First-principles data

Within OFR2, rock-salt SrS is found to have a calculated band gap of 2.54 eV. When SrS (Fm-3m) is measured, the band gap is 4.1 eV (298 K).

Within HSE06, tetragonal Cs₂MgTiTe₄ (space group I-42m, no. 121) is found to have a calculated band gap of 2.25 eV.

Within r2SCAN, monoclinic HgZn₂S₂Se (space group Cm, no. 8) is found to have a calculated band gap of 0.50 eV.

RbSnH2 (space group C2) was studied in r2SCAN+SOC, where its calculated band gap equals 2.11 eV.